First-principles data

splitting of W(C2H4)Cl5* into co-products WCl5* and C2H4* on the (110) face of tungsten
functional: r2SCAN+rVV10//rev-vdW-DF2
remark: the same calculation in rev-vdW-DF2 missed its lab check; the path may rise further; only an estimate, as no saddle converged
activation energy (Ea) relative to the adsorbed reactant state: 0.01 eV

MgZn3Se4 (P-43m), Rh on Mg's site, an ordered alloy
functional: DD-RSH-CAM
lowest value of q among the stable charge states: -1 e

bond-breaking step CHOH* → CH* + OH* on C54-TiSi2(131) (a < b < c) terminated in Si/Ti
functional: r2SCAN+rVV10//rev-vdW-DF2
remark: not checked against measurements
energy of reaction with all species adsorbed separately: -1.81 eV

C substituting for Si at the coincidence interface of Pnma NiSi(010) with Ta-terminated WC-type TaN(0001), one solute atom per 1.42 nm², matched at 5:19 surface cells, rotated by 7.4°, TaN strained by 3.5% and -3%
functional: r²SCAN
remark: this method missed its lab check; an idealized interface, with no sites tried inside the TaN; the host has moments that may be an artifact; the conductor would break within itself first
Rice-Wang ΔW_sep per solute, solute retained on the cleaved TaN surface (< 0 embrittling): -0.80 eV
change in ideal work of separation per unit area on solute segregation, solute remaining on the TaN surface: -0.09 J m⁻²

α-alumina, tungsten at the aluminum position (WAl), N↑ − N↓ equivalent to 2 μB at q = -1 and 1 μB at q = -2
functional: r²SCAN
remark: one charge is never the lowest (negative U); one charge would lose its carrier to a band; a lower state was found; from an extrapolated curve; such values missed their lab check
energy released on relaxing charge state -2 from the equilibrium geometry of charge state -1 to its own: 1.51 eV
S (q = -2, from the q = -1 geometry): 40

gas-phase ion-pair formation e⁻ + MgCp(SiMe3) → Mg(SiMe3)⁺ + Cp⁻ + e⁻
functional: B2GP-PLYP-D3(BJ)//ωB97X-D3(BJ)
remark: not checked against measurements
thermodynamic threshold energy at 0 K: 7.52 eV

La replacing Al near the interface of an amorphous Al2O3 layer on amorphous InGa3Zn2O8, distance to interface 1 = 0.4 Å, in a-InGa3Zn2O8, O coordination number 5
functional: HSE06
remark: one site in one model
net spin moment of the cell at charge +1: 1 μB
shortest interatomic distance from the La atom to a bonded neighbour, O, charge state +1: 2.251 Å
net atomic charge on the La atom from IAO population analysis, charge state +1: 1.14 e
Hirshfeld spin moment of the O atom carrying the most spin, charge state +1: 0.57 μB

amorphous In-Ga oxide (In:Ga = 2:1), Ga atom (bonded to 4 O; 3.66 Å from the defect) at an O vacancy (charge +2; the missing O was bonded to 1 In and 2 Ga; nearest metals Ga at 2.1 Å, Ga at 2.2 Å, In at 2.3 Å, Ga at 3.2 Å and In at 3.5 Å)
functional: r²SCAN
remark: not checked against measurements; a learned potential made the glass; without the cell's charged background, about 0.2 eV higher per unit of positive charge; with the core hole its sign may differ
initial-state Ga 1s core-level binding energy shift relative to the Ga average in the defect-free film: 0.36 eV
defect-induced initial-state shift in the Ga 1s binding energy of the same atom: -0.03 eV